Computed values

With HSE06+SOC, we obtain for electrons in the conduction band of monoclinic Cu$_{2}$HgSnTeS$_{3}$ (Cm) a peak relaxation-time-normalized power factor at 300 K with S at least 100 μV K⁻¹ in absolute value of 1.2 ×10¹⁰ W/(m K² s), a peak relaxation-time-normalized power factor at 600 K with S at least 100 μV K⁻¹ in absolute value of 4.1 ×10¹⁰ W/(m K² s) and a peak relaxation-time-normalized power factor at 900 K with S at least 100 μV K⁻¹ in absolute value of 13 ×10¹⁰ W/(m K² s).
Calculations on electrons in I-Cu2WS4 (I-42m) with HSE06+SOC yield a largest ratio of power factor to scattering time at 300 K of 7.8 ×10¹⁰ W/(m K² s), a largest ratio of power factor to scattering time at 600 K of 22 ×10¹⁰ W/(m K² s) and a largest ratio of power factor to scattering time at 900 K of 28 ×10¹⁰ W/(m K² s).